Computed values

Within r2SCAN, an In atom (with a share of the trapped electrons; neighbours O at 2.18, 2.22, 2.31, 2.40 and 2.51 Å; nearest metal Ga at 2.86 Å; 1.98 Å from the defect) at an O vacancy with one H 2.1 Å away (charge -1; as H on metal; the missing O was bonded to 2 In and 1 Ga; the metals nearest to the vacant site are Ga at 1.6 Å, In at 2.0 Å, In at 2.2 Å, In at 3.7 Å and Ga at 3.7 Å) in non-crystalline In-Ga oxide of metal composition In:Ga = 1:1 (remark: a learned potential made the glass; it may ionize in a larger cell; metals trap two of the electrons, and in HSE06 such forms are almost never as stable as charge +1) is found to have an increase in s-electron count within the atomic sphere relative to the same atom without the defect of 0.13. A Ga atom (with a share of the trapped electrons; neighbours O at 1.88, 1.96 and 2.01 Å; nearest metal Ga at 2.50 Å; 3.27 Å from the defect) at interstitial H (charge -1; as a hydroxyl; nearest metals Ga at 2.4 Å, Ga at 2.4 Å, Ga at 2.5 Å, Ga at 3.0 Å and Ga at 3.2 Å) in amorphous Ga2O3 was studied in r2SCAN (remark: a learned potential made the glass; metals trap two of the electrons), where its increase in s-electron count within the atomic sphere relative to the same atom without the defect equals 0.19. A Ga atom (with a share of the trapped electrons; neighbours O at 1.89, 1.90, 1.95 and 2.10 Å; nearest metal Ga at 2.38 Å; 1.45 Å from the defect) at an O vacancy with one H 3.9 Å away (charge -1; as H on metal; the missing O was bonded to 2 Ga and 2 Zn; the metals nearest to the vacant site are Ga at 1.4 Å, Ga at 1.7 Å, Ga at 2.1 Å, Ga at 3.0 Å and Ga at 3.6 Å) in amorphous Ga-Zn oxide (Ga:Zn = 5:1) was studied in r2SCAN (remark: a learned potential made the glass; metals trap two of the electrons), where its increase in s-electron count within the atomic sphere relative to the same atom without the defect equals 0.09. A Ga atom (with a share of the trapped electrons; neighbours O at 1.89, 1.90 and 1.93 Å; nearest metal Zn at 2.53 Å; 1.65 Å from the defect) at an O vacancy (charge 0; the missing O was bonded to 1 In, 1 Ga and 1 Zn; nearest metals Zn at 1.5 Å, Ga at 1.7 Å, In at 2.5 Å, In at 3.1 Å and Ga at 3.4 Å) in amorphous phase of In-Ga-Zn-O with 3:2:1 cation stoichiometry was studied in r2SCAN (remark: a learned potential made the glass), where its increase in s-electron count within the atomic sphere relative to the same atom without the defect equals 0.10. A Zn atom (with a share of the trapped electrons; neighbours O at 1.88 and 1.95 Å; nearest metal Zn at 2.44 Å; 2.88 Å from the defect) at an O vacancy holding one H (charge -1; as H on metal; the missing O was bonded to 4 Zn; nearest metals Zn at 1.8 Å, Zn at 1.8 Å, Zn at 2.0 Å, Zn at 2.1 Å and Zn at 2.9 Å) in non-crystalline In-Zn oxide of metal composition In:Zn = 1:2 was studied in r2SCAN (remark: a learned potential made the glass; it may ionize in a larger cell; metals trap two of the electrons, and in HSE06 such forms are almost never as stable as charge +1), where its increase in s-electron count within the atomic sphere relative to the same atom without the defect equals 0.19. An In atom (with a share of the trapped electrons; neighbours O at 2.13, 2.15, 2.25 and 2.25 Å; nearest metal In at 2.81 Å; 1.94 Å from the defect) at an O vacancy holding one H (charge -1; as H on metal; the missing O was bonded to 3 In and 1 Zn; nearest metals In at 1.9 Å, In at 2.1 Å, In at 2.6 Å, Zn at 2.7 Å and In at 2.9 Å) in non-crystalline In-Zn oxide of metal composition In:Zn = 2:1 was studied in r2SCAN (remark: a learned potential made the glass; it may ionize in a larger cell; metals trap two of the electrons, and in HSE06 such forms are almost never as stable as charge +1), where its increase in s-electron count within the atomic sphere relative to the same atom without the defect equals 0.10. A Ga atom (with a share of the trapped electrons; neighbours O at 1.87, 1.92 and 1.98 Å; nearest metal Ga at 2.45 Å; 1.82 Å from the defect) at an O vacancy holding one H (charge -1; as H on metal; the missing O was bonded to 3 Ga; nearest metals Ga at 1.7 Å, Ga at 1.8 Å, Ga at 2.2 Å, Zn at 2.9 Å and Ga at 3.1 Å) in non-crystalline Ga-Zn oxide of metal composition Ga:Zn = 2:1 was studied in r2SCAN (remark: a learned potential made the glass; metals trap two of the electrons), where its increase in s-electron count within the atomic sphere relative to the same atom without the defect equals 0.12. Within r2SCAN, a Zn atom (with a share of the trapped electrons; neighbours O at 1.92, 1.95 and 2.33 Å; nearest metal In at 2.51 Å; 2.68 Å from the defect) at interstitial H (charge -1; as a hydroxyl; nearest metals Zn at 2.5 Å, Zn at 2.6 Å, Zn at 2.7 Å, Zn at 2.7 Å and In at 2.9 Å) in non-crystalline In-Zn oxide of metal composition In:Zn = 1:3 (remark: a learned potential made the glass; it may ionize in a larger cell; metals trap two of the electrons, and in HSE06 such forms are almost never as stable as charge +1; includes a lasting rearrangement of the glass) is found to have an increase in s-electron count within the atomic sphere relative to the same atom without the defect of 0.07.